First-principles data

GaSr$_4$Si$_3$ in #25, Sn$_\text{Ga}$, substituted fraction x = 1/4
functional: DFT-r2SCAN
ΔE$_{sub}$: -0.3 eV

barium magnesium fluoride in #36, Zn$_\text{Mg}$, substituted fraction x = 1/4
functional: PET-OMat-S (machine-learned potential)
ΔE$_{sub}$: 3.6 eV